According to DFT (r2SCAN), Mg6In5Ga (space group Cmmm) has a L* of 93, a CIELAB a* of -3, a CIELAB b* (+ yellow, − blue) of 0.00 and a metric chroma C*ab of 3.